First-principles data

| Formula | Case | Functional | Remark | Result |
|---|---|---|---|---|
| amorphous InGaZnO_x (In/Ga/Zn molar ratio 4/1/1) | O atom (bonded to 2 In and 1 Ga; to 3 In and 1 Ga without the defect; 2.10 Å from the defect) at an O vacancy (charge 0; the missing O was bonded to 2 In, 1 Ga and 1 Zn; nearest metals Ga at 1.3 Å, In at 2.0 Å, In at 2.4 Å, Zn at 2.5 Å and In at 3.5 Å) | HSE06 on r2SCAN geometries | such values missed their lab check; a learned potential made the glass | C_Q (e²qQ/h) of ¹⁷O 5.30 MHz |
| near-interface O vacancy with F incorporated in an amorphous Al2O3/bixbyite In2O3(001) stack | 2.4 Å into the bixbyite In2O3 from interface 1 | r2SCAN | one site in one model; not checked against measurements | F binding energy at fixed charge state q = +1 (free-atom reference, positive = bound) 6.08 eV; BE w.r.t. free F atom (E_F at bixbyite In2O3 VB edge, positive = bound) 4.02 eV; energy cost of removing the bound F as a free atom with E_F at mid-gap of bixbyite-phase In2O3 4.86 eV; F binding energy relative to the gas-phase atom (positive when bound, electron chemical potential at the CBM of bixbyite In2O3) 5.69 eV |